[ωB97M-V//ωB97X-D3(BJ)] gas-phase dissociation AlCl2(dmae)⁺ → AlCl2 + dmae⁺ (rearranged), dmae: 2-dimethylaminoethoxo (remark: not checked against measurements): E_diss at 0 K = 1.57 eV